First-principles data

Task: estimate the HSE06@PBE result for BaHgF2Cl2 in R-3m.
Answer: theoretical minimum direct energy gap 4.546 eV

Q: What does GW (G₀W₀@PBE) give for thallium titanium fluoride (Tl2TiF6) in P-3m1?
A: The theoretical minimum direct energy gap is 7.540 eV.

Task: estimate the HSE06 result for a two-dimensional crystal of scandium lead sulfide (Sc2Pb2S5).
Answer: theoretical minimum direct energy gap 2.101 eV

Task: estimate the r2SCAN+rVV10 result for tungsten chromium oxide (WCrO6) in P21/m.
Answer: theoretical minimum direct energy gap 1.671 eV